Calculated properties

With PET-OMat-S (machine-learned potential), we obtain for LiGd2ZnIn2 in P-6m2, #187 (remark: without LO-TO splitting) an ω_max(Γ) of 374 cm^-1.
With PBE+D3, we obtain for Ca4BiAs in I4mm, #107 a c44 of 24.61 GPa, a polycrystalline Poisson's ratio ν (Hill average) of 0.190, a polycrystalline longitudinal elastic wave velocity vl of 4.194 km s⁻¹, a polycrystalline transverse sound velocity of 2.596 km s⁻¹ and a Debye temperature from elastic constants of 274.2 K.
With DFT (PBE), we obtain for LiCuS in P63/mmc, #194 (biaxial ε∥ = +1%, (0001) plane) an average electron effective mass of 0.15 mₑ.
Calculations on Na2Nb2O3Se3 in R3 with r2SCAN+D3(BJ) (remark: doubtful: it includes the strain energy of another functional's geometry) yield an E_f of -1.59 eV/atom.
Calculations on YSc2In2N5 in Imm2, #44 with DFT (PBE) (remark: doubtful: it includes the strain energy of another functional's geometry) yield an E_f of -0.94 eV/atom.
With HSE06@PBE, we obtain for alarsite (AlAsO4) (+1.6% axial strain along [0001] at fixed cross-section) a calculated direct gap Eg,dir of 5.700 eV.
With DFT-LDA, we obtain for Fe4Ni in Fmmm, #69 (biaxial ε∥ = -2%, (001) plane) a magnetic moment per atom of 2.00 μB/atom. In experiments on unstrained Fe0.8Ni0.2 (alloy), the saturation moment per atom is 2.22 μB.
With DFT-LDA, we obtain for fcc Mo a density of 10.39 g cm⁻³, a mean distance to the closest neighbouring atom of 2.789 Å, a cell length a of 3.944 Å and a shortest interatomic distance involving Mo of 2.789 Å. Measurements on Mo (bcc, Im-3m) find a density of 10.22 g/cm³ (293 K).
With r2SCAN meta-GGA, we obtain for CdHgSTe in Pmm2, #25 a longest Cd–neighbour distance in the first coordination sphere of 2.811 Å.
Calculations on CdHgIn2Al2O8 in Pm (-2.4% biaxial strain in the (001) plane) with DFT (PBEsol) yield a calculated direct gap Eg,dir of 0.409 eV.
With HSEsol, we obtain for a two-dimensional structure of SnGeS4 (uniaxially strained in-plane by -1%, normal to a shortest lattice vector) a calculated direct gap Eg,dir of 1.810 eV.
With DFT (PBE), we obtain for WRuN2 in Cc an electronic density of states near the Fermi level (within about 0.4 eV) of 0.421 states/eV per atom.